Simulation summary

Q: What does MACE-MPA-0 (machine-learned potential) give for Cu3Ti (#194)?
A: The formation enthalpy is 0.0 eV/atom.

Task: estimate the RPA@r2SCAN result for LaZnGa2 (R-3m).
Answer: formation enthalpy -0.5 eV/atom